Simulation summary

HSE06 gives an orthorhombic AlGaNP(110) slab (Pmc21) (12.1 Å film) an ionisation energy of 5.74 eV. HSE06 predicts that an orthorhombic BaH2TeO2F4(100) slab (Pmn21) (8.2 Å film) has an ionisation energy of 7.94 eV. r2SCAN+SOC gives a tetragonal CdMgSSe(110) slab (P4/mmm) (16.3 Å film) an ionisation energy of 5.09 eV. r2SCAN+D3(BJ)-ATM predicts that an orthorhombic AlGa2Sb3(100) slab (Cmc21) (13.0 Å film) has an ionisation energy of 4.93 eV. HSEsol gives a tetragonal ZnLiKTe2(100) slab (I-4m2) (13.0 Å film) an ionisation energy of 4.82 eV. mBEEF predicts that a sheet of TeAsCl (P63mc) (1 layer) (remark: doubtful) has an ionisation energy of 7.50 eV. r2SCAN predicts that a tetragonal TaAsO5(100) slab (P4/n) (10.0 Å film) has an ionisation energy of 7.98 eV. r2SCAN predicts that a tetragonal rubidium silver bismuth chloride(100) slab (I4/m) (14.6 Å film) has an ionisation energy of 6.06 eV.